{"compound": "BiCuSr(11-20) surface", "space_group": "#187", "system": "thickness t = 4.5 Å", "method": "r²SCAN+rVV10+SOC", "calculated band gap [eV]": 0.48}
{"compound": "B2 rhodium aluminide", "space_group": "#221", "system": "substitutional Ru on the Al site (Ru_Al), dopant: Ru, 6.25%", "method": "DFT (PBEsol)", "lattice parameter along the a axis [Å]": 2.980, "mean distance between the dopant and its 8 nearest neighbours [Å]": 2.627, "volume change per atom [%]": 0.769}
{"compound": "Nb6Mo5Ge", "space_group": "Immm", "system": "(001) surface, 13.5 Å film", "method": "DFT (r2SCAN)", "WF [eV]": 4.73}
{"compound": "Pd2AuZn", "space_group": "Fm-3m", "system": "(110) surface, 4.4 Å film", "method": "DFT (r2SCAN)", "surface formation energy [J/m²]": 1.25}
{"compound": "ordered Sr0.5Ca0.5MgHg2Al2", "space_group": "#12", "method": "DFT (PBEsol)", "formation energy from the elements [eV per atom]": -0.30}
{"compound": "AlCu2", "system": "(001)-cut slab, around 11 Å in thickness", "method": "HISS", "DOS within ~0.2 eV of EF [states/eV per atom]": 0.206}
{"compound": "ordered MgPd5Al1.5Ga0.5", "space_group": "#38", "method": "SG4", "formation energy from the elements [eV per atom]": -0.74}
{"compound": "F6LiRbSn(11-20) surface", "space_group": "#149", "system": "thickness t = 10.8 Å", "method": "SOGGA", "ionization potential [eV]": 6.60}